Calculated properties

- hexagonal ordered W0.25Mo0.75S2 [P-6m2, no. 187], +3.38% shear strain between [1-100] and [0001]: LDA ΔE vs. the undeformed cell 1.417 meV per atom, shear stress τ 0.753 GPa
- quartz (silica) [P3_221, no. 154], +2% biaxial strain in the (0001) plane: PBEsol ΔE vs. the undeformed cell 2.412 meV per atom, ⟨σ∥⟩ (tension positive) 1.427 GPa
- MgGeN2 [R-3m], +1.5% biaxial strain in the (10-10) plane: PBEsol ΔE vs. the undeformed cell 5.636 meV per atom, ⟨σ∥⟩ (tension positive) 6.266 GPa
- trigonal lanthanum yttrium oxide [P3m1, no. 156], -0.75% biaxial strain in the (0001) plane: PET-OMat-S (machine-learned potential) ΔE vs. the undeformed cell 1.302 meV per atom, ⟨σ∥⟩ (tension positive) -1.869 GPa
- gallium nitride, +6.75% shear strain between [1-100] and [11-20]: Stillinger-Weber (force field) ΔE vs. the undeformed cell 17.36 meV per atom, shear stress τ 7.152 GPa
- tetragonal Al2InP2As [I-4m2, no. 119], -2.4% uniaxial strain along [110]: PBEsol ΔE vs. the undeformed cell 2.805 meV per atom, applied uniaxial stress (σ > 0 for tension) -1.580 GPa
- monoclinic HfCd2O4 [C2/m, no. 12], +1.5% biaxial strain in the (001) plane: PBEsol ΔE vs. the undeformed cell 2.428 meV per atom, ⟨σ∥⟩ (tension positive) 1.860 GPa
- tetragonal GaCu2BS4 [I-4, no. 82], +1.5% uniaxial strain along [100]: PET-OMAD-S+D3(BJ) (machine-learned potential) ΔE vs. the undeformed cell 0.862 meV per atom, applied uniaxial stress (σ > 0 for tension) 1.220 GPa
- B3 magnesium telluride, +2.4% uniaxial strain along [110]: vdW-DF ΔE vs. the undeformed cell 2.313 meV per atom, applied uniaxial stress (σ > 0 for tension) 0.852 GPa
- orthorhombic Hg3Cd2S3Se2 [Imm2, no. 44], +1.2% biaxial strain in the (001) plane: PET-OMat-S (machine-learned potential) ΔE vs. the undeformed cell 1.030 meV per atom, ⟨σ∥⟩ (tension positive) 0.476 GPa
- tetragonal ordered Ga0.2Al0.8P [I-4, no. 82], +0.8% biaxial strain in the (001) plane: r²SCAN ΔE vs. the undeformed cell 1.123 meV per atom, ⟨σ∥⟩ (tension positive) 1.113 GPa
- cubic ordered In0.25Al0.75As [P-43m, no. 215], +1.6% uniaxial strain along [001]: PET-MAD-S 1.6 (machine-learned potential) ΔE vs. the undeformed cell 1.372 meV per atom, applied uniaxial stress (σ > 0 for tension) 1.095 GPa
- ε-cobalt monosilicide, -1.2% uniaxial strain along [110]: r²SCAN ΔE vs. the undeformed cell 1.657 meV per atom, applied uniaxial stress (σ > 0 for tension) -4.222 GPa
- delafossite PdRhO2, -3% uniaxial strain along [11-20], other dimensions held: PET-OMat-S (machine-learned potential) ΔE vs. the undeformed cell 8.073 meV per atom, applied uniaxial stress (σ > 0 for tension) -7.170 GPa
- rhombohedral ordered Ge0.375Si0.625 [R3m, no. 160], -1.6% uniaxial strain along [0001]: PBEsol ΔE vs. the undeformed cell 2.794 meV per atom, applied uniaxial stress (σ > 0 for tension) -2.670 GPa
- tetragonal AlCd2AgTe4 [I-42m, no. 121], -1.5% biaxial strain in the (001) plane: r²SCAN ΔE vs. the undeformed cell 2.037 meV per atom, ⟨σ∥⟩ (tension positive) -0.671 GPa